DFT results

With r2SCAN, we obtain for the S-doped Σ9 (114)[1-10] symmetric tilt grain boundary in bcc W (interstitial occupancy, solute areal density of 4.69×10¹⁴ cm⁻²) (remark: the solute changed the boundary's structure) a minimum S-W internuclear distance of 2.32 Å, a QTAIM (Bader) atomic charge of the S solute of -1.27 e and an extra boundary-normal displacement of the grains compared with the clean boundary (positive = expansion) of 0.42 Å.